First-principles data

intermetallic Au3In2Bi2(001) (space group C2/m, no. 12), 17.2 Å thick layer by r²SCAN+D3(BJ)+SOC => average DOS within approximately ±0.2 eV of the Fermi level 0.351 states/eV per atom
intermetallic NiCu2Al(100) (space group I4/mmm, no. 139), 3.5 Å thick layer by vdW-DF2 => average DOS within approximately ±0.2 eV of the Fermi level 0.589 states/eV per atom
intermetallic V3Rh7, (100)-cut slab, around 13 Å thick, {110} surface in the parent cubic setting, substitutional Au on the outermost Rh sites by r²SCAN => average DOS within approximately ±0.2 eV of the Fermi level 0.859 states/eV per atom
CaLa2Te3, (10-10) film, about 12 Å thick ({211} on the underlying cubic axes) by MS1 => average DOS within approximately ±0.2 eV of the Fermi level 0.710 states/eV per atom
intermetallic Zr2Ni3Sn2 (space group R3m, no. 160) by HSE => average DOS within approximately ±0.2 eV of the Fermi level 0.255 states/eV per atom
Ti3Mo5 (space group C2/m), (010) surface, 9.0 Å film by r²SCAN+D3(BJ)-ATM => average DOS within approximately ±0.2 eV of the Fermi level 1.025 states/eV per atom
intermetallic Zr4AgZn (space group P4/mmm, no. 123) by HSE => average DOS within approximately ±0.2 eV of the Fermi level 0.573 states/eV per atom
nickel aluminum phosphide (NiAlP) (space group F-43m, no. 216) by r²SCAN => average DOS within approximately ±0.2 eV of the Fermi level 0.148 states/eV per atom
Y3Te2S2 (space group C2/m), (001) surface, 14.4 Å film by HSE => average DOS within approximately ±0.2 eV of the Fermi level 0.226 states/eV per atom
intermetallic IrCo7Ni2 (space group C2/m, no. 12) by GGA-PBEsol => average DOS within approximately ±0.2 eV of the Fermi level 1.203 states/eV per atom, spin polarisation in the vicinity of the Fermi level -56.48 %, polycrystalline shear modulus in the Voigt-Reuss-Hill approximation 118.0 GPa, Young's modulus (Voigt–Reuss–Hill average) 305.2 GPa, largest on-site spin moment 1.773 Bohr magnetons, Poisson's ratio (Voigt–Reuss–Hill average) 0.293
titanium selenide (Ti5Se4) (space group I4/m, no. 87) by LDA => average DOS within approximately ±0.2 eV of the Fermi level 0.759 states/eV per atom
intermetallic YbZnPb(10-10) (space group P6_3mc, no. 186), 8.1 Å thick layer by LDA => average DOS within approximately ±0.2 eV of the Fermi level 0.610 states/eV per atom